Computed values

Calculations on an ordered monolayer of the carboxylic acid C5H10O2 (R-COOH → RCOO* + H*, R = butyl, H* on a surface anion) on bare rutile GeO2(110) (3.74 molecules per nm², 2 per cell) with rev-vdW-DF2 (remark: this kind of calculation missed its lab check; sensitive to the slab's thickness; such tilts were far too large) yield a tail tilt ⟨θ⟩ from the surface normal of 56 degrees.
Calculations on an ordered monolayer of the amine C4H11N (R-NH2 → RNH2*, R = butyl) on bare tetragonal SrTiO3(001), SrO-ended (Γ = 4.95 molecules nm⁻², 3/cell) with rev-vdW-DF2 (remark: this kind of calculation missed its lab check; such tilts were far too large) yield a tail tilt ⟨θ⟩ from the surface normal of 35.7 degrees.
With rev-vdW-DF2, we obtain for an ordered monolayer of the carboxylic acid C19H38O2 (R-COOH → RCOO* + ½ H2, R = octadecyl) on pristine (100) face of TiN (Γ = 4.48 molecules nm⁻², 2/cell) (remark: this kind of calculation missed its lab check; such tilts were far too large) a tail tilt ⟨θ⟩ from the surface normal of 36.5 degrees.
With rev-vdW-DF2, we obtain for an ordered monolayer of the sulfonic acid C6H6O3S (R-SO3H → RSO3* + ½ H2, R = phenyl) on (100) face of bare copper (Γ = 4.51 molecules nm⁻², 2/cell) (remark: this kind of calculation missed its lab check; such tilts were far too large) a tail tilt ⟨θ⟩ from the surface normal of 4.5 degrees.